Calculated properties

crystal  symmetry  system  functional  remark  result
Mo((CH3)3CN)2(N(CH3)2)2 adsorbed on Mo(110) precovered with 9.1 NH per nm²  -  1.75 nm² cell  rev-vdW-DF2  it may split as it lands  d_max(C-C) within the adsorbate 1.54 Å; maximum Mo–N bond distance in the adsorbate 1.97 Å; maximum C–N bond distance in the adsorbate 1.46 Å
freestanding (111)-oriented cubic fluorite CeO2 (Fm-3m) film 2 cation layers thick  -  bare  r2SCAN+rVV10  not checked against measurements  ECN of cation layer 1 from each surface, averaged over the two sides 7.0
amorphous In-Ga oxide (In:Ga = 1:2)  -  24 In atoms, defect-free, quenched sample 1  DFT-r2SCAN  such values missed their lab check, which had only other elements; a learned potential made the glass  all-site mean magnitude of C_Q (e²qQ/h) for ¹¹⁵In 231 MHz; mean absolute value of C_Q (e²qQ/h) for ¹¹⁵In in the 10 InO5 polyhedra 243 MHz; mean absolute value of C_Q (e²qQ/h) for ¹¹⁵In in the 11 InO6 polyhedra 224 MHz
hexagonal La2O3  P-3m1  Zn on La's site, in its lowest form at each charge  DFT-HSE06  not checked against measurements  ΔEf (q = -1, EF = E_VBM) at a hydrostatic volume change ΔV/V0 = -1.5% -24 meV; ΔEf (q = -1, EF = E_VBM) at a hydrostatic volume change ΔV/V0 = +1.5% 2 meV; strain-induced shift in formation energy under -2% in-plane biaxial strain on (001), q = -1, EF = E_VBM -318 meV; strain-induced shift in formation energy under +2% in-plane biaxial strain on (001), q = -1, EF = E_VBM 80 meV; ΔE^f (q = -1, EF = Ev, σ ∥ [100], ε = -1%) -55 meV; ΔE^f (q = -1, EF = Ev, σ ∥ [100], ε = +1%) -5 meV
Pd segregated at the Σ9 (221)[1-10] symmetric tilt grain boundary in fcc Cu  -  one solute atom per 0.77 nm²  DFT-PBEsol  only its sign in r2SCAN was checked against measurements  Δ(2γ_int) per solute atom in the Rice-Wang model, solute in the as-cleaved position (negative = embrittling) 0.01 eV
the aqueous cleavage of the Zr-N bond of Zr(OH)3-NH2 (a cluster model of the oxidised surface of a nitride of Zr) by acid hydrolysis with H3O⁺  -  3 further explicit waters, etchant at 1 mol/L, hydrolysis  ωB97M-V/SMD//B3LYP-D4  this method missed its lab check; the change with temperature is unreliable; the metal has fewer neighbors than in many solids, so may react far more easily than its film; the metal may hold too few waters; ωB97M-V's barriers on metals are below measured ones  activation free energy at 80 °C (largest rise from the reactants or any earlier minimum) 54.9 kJ/mol; log₁₀(k_TST/s⁻¹) per bond (80 °C, [etchant] = 1 M) 4.8; activation free energy at 160 °C (largest rise from the reactants or any earlier minimum) 55.7 kJ/mol; log₁₀(k_TST/s⁻¹) per bond (160 °C, [etchant] = 1 M) 6.2
Ta((CH3)3CN)(N(CH3)2)2 adsorbed on N-terminated ε-TaN(10-11)  -  -  r2SCAN+rVV10//rev-vdW-DF2  the same calculation in rev-vdW-DF2 missed its lab check  formation energy relative to Ta(s), CH4(g), NH3(g) and H2(g) 2.07 eV
Si-I  -  N-C pair (N(i)–C(Si)), charge 0, spin 1/2, about C1 symmetry, nucleus: Si with 4 Si at 2.32 to 2.41 Å, 2.37 Å from the atom with the most spin  DFT-HSE06  the isotropic part lacks core polarization  isotropic ²⁹Si hyperfine parameter A_iso -45.0 MHz; axial component b of the ²⁹Si hyperfine tensor (A∥ = a + 2b) -3.26 MHz
beta-Si3N4  -  Fe at an interstitial site, charge 0, spin 1, about S6 symmetry, nucleus: Si with 4 N at 1.73 to 1.75 Å, 2.77 Å from the atom with the most spin, mean of 6 alike  DD-PBE0 on HSE06 geometries  -  local spin population from Voronoi analysis -0.017 electrons
isolated neutral Ar–Zr diatomic system  -  lowest electronic state found, head-on collision, by centre-of-mass energy  scalar-relativistic r2SCAN  not checked against measurements  apsis of the collision at 300 eV 0.808 Å; apsis of the collision at 1000 eV 0.550 Å; apsis of the collision at 3000 eV 0.3761 Å
amorphous SiBCN with 8% H (modelled as Si28B24N54C8H10)  -  reaction Si-N + NH3 → Si-NH2 + H-N of one molecule with one Si-N bond, at one 1.75 Å bond picked as typical, with the attacked Si bonded to 4 N, and the leaving N to 3 Si at angles of 99° and 125° to the bond  r2SCAN+rVV10  the glass is a bond-switching model; this glass's gap and easiest reactions may be those of defects; the attacked bond doesn't fully break; the search may have missed a lower form  computed Eg(Γ) of the product cell 2.20 eV
isolated neutral Ca–Os diatomic system  -  lowest electronic state found, relative to the separate atoms  scalar-relativistic LDA  not checked against measurements  two-body interaction energy at 0.3 Å separation 8633.2 eV; two-body interaction energy at 0.35 Å separation 5773.6 eV; two-body interaction energy at 0.4 Å separation 3966.1 eV; two-body interaction energy at 0.45 Å separation 2781.5 eV; two-body interaction energy at 0.5 Å separation 1999.0 eV; two-body interaction energy at 0.6 Å separation 1102.3 eV
gas-phase reaction CdEt2 → CdHEt + C2H4  -  -  transition-state theory on PBE0-D3(BJ)  not checked against measurements  log10 of the high-pressure-limit unimolecular rate constant k∞ in s⁻¹ at 200 °C -10.2; log10 of the high-pressure-limit unimolecular rate constant k∞ in s⁻¹ at 300 °C -6.2; log10 of the high-pressure-limit unimolecular rate constant k∞ in s⁻¹ at 400 °C -3.3
cyclo[C(CH2CH3)(SiCl3)CHCHCHCH] adsorbed on Ni/Si-terminated NiSi(010) (axes b < a < c)  -  -  r2SCAN+rVV10//rev-vdW-DF2  the same calculation in rev-vdW-DF2 missed its lab check  energy of adsorption (negative = exothermic) -2.50 eV; formation energy ΔEf with respect to gaseous CH4, SiH4, HCl and H2 2.97 eV
wurtzite InN  -  Si at an interstitial site  HSE06 + a hydrogenic model with r2SCAN's band mass  an unsure finite-size correction; a lower state may be missing; this method missed its lab check  charge-state transition level (+1/0) referenced to the VBM 0.68 eV; charge-state transition level (+1/0) under the CBM 0.00 eV
quartz (SiO2)  P3221  Ge-Ga pair (Ge(Si)–Ga(Si)), charge -1, atom: O with 1 Ge at 1.70 Å and 1 Ga at 1.83 Å, 1.7 Å from the defect  PBEsol ΔSCF on r2SCAN geometries  such values missed their lab check  O 1s core-level shift relative to the perfect crystal -2.20 eV